DFT results

When the Al_{Ga}-Ca_{Ga} associate in beta-gallium oxide (charge +1, spin 1, on the Ga site with 6 O at a mean 2.00 Å and the Ga site with 6 O at a mean 2.00 Å, about C1 symmetry, nucleus: Ca with 6 O at 2.12 to 2.31 Å, part of the defect, 2.31 Å from the atom with the most spin) is calculated with r²SCAN on HSE06 geometries (remark: the sign means little, as η is near 1), the CQ(⁴³Ca) is 4.05 MHz.
When the Ca_{Ga}-Zn_{Ga} associate in α-gallium nitride (charge -1, spin 1/2, about Cs symmetry, nucleus: Ca with 4 N at 2.21 to 2.26 Å, part of the defect, 2.23 Å from the atom with the most spin) is calculated with DFT-HSE06, the CQ(⁴³Ca) is -2.67 MHz, the η_EFG is 0.60, the spin density integrated over the atom's Voronoi cell is 0.042 electrons, the PAW-sphere s spin population of the atom is 0.006 electrons, the integrated p spin density inside the atomic PAW sphere is 0.011 electrons and the Nd↑ − Nd↓ in the atom's PAW sphere is 0.027 electrons.